DFT results

When a T-phase (P4mm) PbTiO3 (001) layer between two grounded Pd (001) contacts (17 cation planes thick, ending in PbO, fcc Pd strained to fit the film, abrupt single-domain model, planes counted from the interface that the polarization points away from) is calculated with r2SCAN+rVV10 (remark: not checked against measurements), the out-of-plane polar cation-anion offset in cation plane 13 is 0.40 Å, the out-of-plane polar cation-anion offset in cation plane 14 is 0.30 Å, the out-of-plane polar cation-anion offset in cation plane 15 is 0.40 Å, the out-of-plane polar cation-anion offset in cation plane 16 is 0.31 Å and the out-of-plane polar cation-anion offset in cation plane 17 is 0.40 Å. When tetragonal-phase (P4mm) BaTiO3(001) with SrO-terminated SrVO3(001) top and bottom contacts shorted together (17 cation planes thick, ending in TiO2, cubic perovskite SrVO3 strained to fit the film, abrupt single-domain model, planes counted from the interface that the polarization points away from) is calculated with r2SCAN+rVV10 (remark: not checked against measurements), the out-of-plane polar cation-anion offset in cation plane 13 is 0.10 Å, the out-of-plane polar cation-anion offset in cation plane 14 is 0.08 Å, the out-of-plane polar cation-anion offset in cation plane 15 is 0.09 Å, the out-of-plane polar cation-anion offset in cation plane 16 is 0.08 Å and the out-of-plane polar cation-anion offset in cation plane 17 is 0.04 Å. When a T-phase (P4mm) KNbO3 (001) layer between two grounded Pd (001) contacts (17 cation planes thick, ending in KO, fcc Pd strained to fit the film, abrupt single-domain model, planes counted from the interface that the polarization points away from) is calculated with r2SCAN+rVV10 (remark: not checked against measurements), the out-of-plane polar cation-anion offset in cation plane 13 is 0.07 Å, the out-of-plane polar cation-anion offset in cation plane 14 is 0.12 Å, the out-of-plane polar cation-anion offset in cation plane 15 is 0.05 Å, the out-of-plane polar cation-anion offset in cation plane 16 is 0.14 Å and the out-of-plane polar cation-anion offset in cation plane 17 is -0.15 Å.